Calculated properties

ThN in Fm-3m (on the lattice of ScN) was studied in PBEsol, where its density of states within about 0.2 eV of the Fermi level equals 0.364 states/eV per atom and its mean Fermi velocity equals 9.873 10⁵ m/s.

Within WC, orthorhombic CrGa in Cmcm is found to have a density of states within about 0.2 eV of the Fermi level of 0.937 states/eV per atom, a mean Fermi velocity of 2.196 10⁵ m/s, a spin polarisation near the Fermi level of 41.50 % and a largest spin moment on one atom of 0.757 μB.

Within HSE06, cubic NiZnAs in F-43m is found to have a density of states within about 0.2 eV of the Fermi level of 0.340 states/eV per atom and a mean Fermi velocity of 8.773 10⁵ m/s.

Within LDA, rhombohedral GeSb₂Se₂Te₂ in R-3m (+2% biaxial strain in the (10-10) plane) is found to have a density of states within about 0.2 eV of the Fermi level of 0.155 states/eV per atom, an energy relative to the unstrained cell of 6.342 meV/atom and a mean in-plane stress, positive in tension of 1.823 GPa.

Within vdW-DF3-opt2, Ir2PdGe3 in P4/mmm is found to have a density of states within about 0.2 eV of the Fermi level of 0.751 states/eV per atom.

Within SG4, tetragonal Sc₂ZnSi₂ in P4/mbm is found to have a density of states within about 0.2 eV of the Fermi level of 0.270 states/eV per atom.

orthorhombic ZrTaNb₂N₄ in Pmm2 was studied in LAK, where its density of states within about 0.2 eV of the Fermi level equals 0.347 states/eV per atom.

tetragonal Pb₂CGe in I-42d was studied in r2SCAN, where its density of states within about 0.2 eV of the Fermi level equals 0.085 states/eV per atom.

Within PBEsol, tetragonal ZrSn₂Ga in I4/mmm is found to have a density of states within about 0.2 eV of the Fermi level of 0.684 states/eV per atom, a mean Fermi velocity of 4.380 10⁵ m/s, an elastic constant C11 of 90.84 GPa, an elastic constant C12 of 101.8 GPa, an elastic constant C13 of 68.35 GPa and an elastic constant C33 of 124.8 GPa.

tetragonal ordered Ta₂Ge₀.₅Si₀.₅ in I422 (on the lattice of Hf4GeSi) was studied in LDA, where its density of states within about 0.2 eV of the Fermi level equals 0.635 states/eV per atom.

inverse perovskite Sc₃InN was studied in mBEEF, where its density of states within about 0.2 eV of the Fermi level equals 0.493 states/eV per atom.

cubic ZnN in F-43m (on the lattice of CoN) was studied in SCAN, where its density of states within about 0.2 eV of the Fermi level equals 0.592 states/eV per atom and its mean Fermi velocity equals 5.599 10⁵ m/s.